{"compound": "wurtzite gallium mononitride", "space_group": "P6₃mc", "system": "temperature: 500", "method": "DFT (r2SCAN)", "κph ∥ c (500 K, BTE, r2SCAN) [W/m·K]": 125.75}
{"compound": "germanium(IV) oxide (GeO₂)", "space_group": "Pbca", "system": "temperature: 500", "method": "DFT (r2SCAN)", "κph ∥ c (500 K, BTE, r2SCAN) [W/m·K]": 12.18}
{"compound": "TaAlZn₂N₄", "space_group": "I-4", "system": "temperature: 500, grain: 100", "method": "DFT (r2SCAN)", "κph ∥ c (500 K, BTE, r2SCAN) [W/m·K]": 24.99}